First-principles data

Sc2Zr2Se5S in Pm; SCAN (remark: doubtful: it includes the strain energy of another functional's geometry); excess enthalpy over a mechanical mixture of P-6c2 ScZrSe3 and P-6c2 ScZrS3 2.549 meV atom⁻¹